Compound  Space group  Case  Method  Remark  Relaxation volume in charge state 0 [Å³]  Slope of the defect formation energy versus biaxial strain in the (001) plane (tensile positive) for charge state 0 [meV/%]  Minimum ∂E_form/∂ε over orientations, uniaxial tension along [100] with lateral relaxation, charge state 0 [meV/%]  Strain derivative of the defect formation energy for uniaxial stress along [100] (tensile strain positive), charge state 0, maximum over defect orientations [meV/%]
rutile SnO2  P42/mnm  S on O's site, in its lowest form at each charge  DD-r2SCAN  not checked against measurements  12.7  -221  -67  -21